Formula & Space group & Case & Method & Remark & Result \\
\hline
Si(100)-(2×1), with one NH2 and one H on each dimer, and every NH2 on the same side of the row & - & band of the Si-H stretch of SiH bonded to three Si (one mode per cell) at the reacting site after the step N-H* + SiMe3(NMe2) → N-SiMe3* + HNMe2, 1.2 nm² cell & DFT-PBEsol & the product may have lower forms & harmonic frequency 2082 1/cm \\
α-cristobalite SiO2(101) with 4.9 single silanols per nm² & - & band of the rock of CH3 bonded to Si (the higher in wavenumber of 2 such; 2 modes per cell) at the reacting site after the step O-H* + SiMe2(NMe2)2 → O-SiMe2(NMe2)* + HNMe2, 1.6 nm² cell & r2SCAN+rVV10 & such values missed their lab check in r2SCAN+rVV10; the product may have lower forms & harmonic freq. (intensity-weighted avg.) 844 1/cm; ω$_{harm}$ (D in place of H) 742 1/cm \\
hydroxylated m-HfO$_{2}$($\bar{1}$11) surface (OH coverage: 2.3 nm⁻² terminal, 2.3 nm⁻² bridging) & - & band of the symmetric Si-C stretch of CH3 bonded to Si (one mode per cell) at the reacting site after the step O-H* + SiMe3Cl → O-SiMe3* + HCl, cell covering 1.3 square nanometres & r2SCAN+rVV10 & such values missed their lab check in r2SCAN+rVV10; the product may have lower forms & harmonic frequency 621 1/cm; ω$_{harm}$ (D in place of H) 546 1/cm \\
4H-SiC & - & hydrogen-vacancy pair (H$_\text{i}$–Va$_\text{Si}$), 4H polytype, charge -2, C1 but nearly Cs symmetry, local vibrational mode: the 3rd highest of 3, a bend or wag of H across its bond to C & DFT-r2SCAN & may lie within the host's longitudinal optical band & harmonic vibrational frequency 1001 1/cm; wavenumber ν̃ in the harmonic approximation (C-13 rather than C-12 at a site 1.10 Å away from the defect's H) 991 1/cm \\
otherwise H-passivated (110) surface of Ge & - & band of the rock of SiH2 bonded to Ge and Si (mixed with the rock of SiH3 bonded to Si; one mode per cell) at the reacting site after the step Si2H6(g) → Si2H5* + H* (at two bonded surface atoms (bare Ge and bare Ge)), cell covering 1.4 square nanometres & r2SCAN+rVV10 & the product may have lower forms; less sure, as it couples to atoms that were held & harmonic frequency 323 1/cm; ω$_{harm}$ (D in place of H) 240 1/cm \\
beta-Si$_{3}$N$_{4}$ & - & nitrogen antisite on the silicon site, charge 0, C1 symmetry, local vibrational mode: the 2nd highest of 3 found about its light atoms, in a phonon gap & DFT-r2SCAN & its lab check passed, but had no case like this; further local modes may be missing & harmonic vibrational frequency 790 1/cm; harmonic vibrational frequency with the defect's ¹⁴N replaced by ¹⁵N 786 1/cm; harmonic frequency with ¹⁵N substituted for ¹⁴N at an N site 1.46 Å from the defect N atom 780 1/cm \\
wurtzite GaN & P63mc & B on Ga's site next to Mg on Ga's site, charge -1, C1 symmetry, local vibrational mode: the 3rd highest of 8 & HSE06 at r2SCAN's lattice & may lie within the host's longitudinal optical band & harmonic vibrational frequency 763 1/cm \\